Calculated properties

Within DFT-PBEsol, TiAl3-type InPd3 (ε_[100] = -3%, uniaxial) is found to have a density of states within about 0.2 eV of the Fermi level of 0.499 states/eV per atom, a mean Fermi velocity of 5.455 10⁵ m/s, an energy relative to the unstrained cell of 4.628 meV/atom and a uniaxial stress, positive in tension of -2.878 GPa.